| crystal | symmetry | functional | volume per atom [Å^3/atom] |
|---|---|---|---|
| Li3CuCl4 | R3m | r2SCAN+SOC | 20.0 |